Computed values

With r²SCAN+rVV10, we obtain for A15 PdTi3 a mean density of states in a window of roughly ±0.2 eV centred on EF of 1.277 states/eV per atom.